First-principles data

crystal	symmetry	method	result
rhombohedral Al2ScBN4	R3m	PBEsol	formation energy -1.15 eV/atom
orthorhombic IrMoNb2O8	Imm2	LDA	DOS within ~0.4 eV of E_F 0.371 states/eV per atom; maximum spin magnetic moment on a single atom 0.004 Bohr magnetons